Calculated properties

- non-crystalline SiO$_2$ with 4.1 surface OH groups per square nanometer, reaction OH* + tBuCOOH → O2CtBu* + H2O (tBuCOOH = pivalic acid), 1.45 nm² supercell, gas pressure 10 Pa: transition-state theory on ωB97M-V//r²SCAN+rVV10 (remark: r2SCAN+rVV10 missed its lab check on sticking probabilities; one patch of a glass that a learned potential made; the saddle covers only part of the step; the slab has a lower form) log10 of the net rate per site in s⁻¹, ignoring competing reactions (150 °C) -2.1, log10 of the net rate per site in s⁻¹, ignoring competing reactions (250 °C) -1.8, log10 of the net rate per site in s⁻¹, ignoring competing reactions (350 °C) -1.8, log10 of the net rate per site in s⁻¹, ignoring competing reactions (450 °C) -1.8